Task: estimate the PBE+D3 result for the (11-20) face of BAlP2 in R3m (7.0 Å slab) (remark: doubtful: it includes the strain energy of another functional's geometry).
Answer: surface energy γ 0.9 J/m2